orthorhombic Al2TiO5(010)/tetragonal AlInP2(100) [zincblende (110)] interface
functional: r2SCAN+rVV10
ideal work of separation (W_sep): 0.654 J m⁻²
shortest distance across the interface: 1.70 Å
interfacial dipole energy: 0.542 eV